GaSb:Be (N_Be = 10^17.3 cm⁻³, T_growth = 500 °C, anion share = 0.7) by r²SCAN (remark: an upper limit) → log10 of the compensating charge per cm³ 12